Calculated properties

ordered Hf0.5Zr0.5O2 [Pc], (Ti_Hf + Y_Hf) complex, long-range-ordered alloy
functional: HSE06
remark: shallow levels aren't counted
minimum stable charge: -3 e